First-principles data

Formula; Case; Functional; Remark; Isotropic ¹¹⁵In hyperfine coupling [MHz]; Principal ¹¹⁵In hyperfine value (smallest in size) [MHz]; Principal ¹¹⁵In hyperfine value (middle in size) [MHz]; Principal ¹¹⁵In hyperfine value (largest in size) [MHz]
InGaZnO4 in a low-density amorphous state at 4.75 g/cm³; "In atom (neighbours O at 2.02, 2.04, 2.16, 2.21 and 2.41 Å; nearest metal Ga at 3.11 Å; 4.9 Å from the defect) at an O vacancy (charge +1; the missing O was bonded to 1 In and 3 Zn; nearest metals In at 2.1 Å, Zn at 2.1 Å, Zn at 2.4 Å, Zn at 3.0 Å and Zn at 3.1 Å)"; LAK on r²SCAN geometries; "not checked against measurements; a learned potential made the glass; it may ionize in a larger cell; the isotropic part lacks core polarization; this form is never the stable one in HSE06"; 109; 105; 105; 116